First-principles data

When the aqueous cleavage of the Ge-H bond of GeH(GeH3)2-H (a cluster model of germanium) by H3PO4 (3 further explicit waters, etchant at 1 mol/L, direct path with no adduct) is calculated with LC-ωPBE-D3(BJ)/SMD//B3LYP-D4 (remark: this method missed its lab check; the change with temperature is unreliable; ωB97M-V's barriers for Ge and SiGe are far above those from measured etch rates), the per-bond log10 TST rate (rate in s⁻¹) for 1 M etchant at T = 80 °C is -11.0 and the per-bond log10 TST rate (rate in s⁻¹) for 1 M etchant at T = 160 °C is -8.4.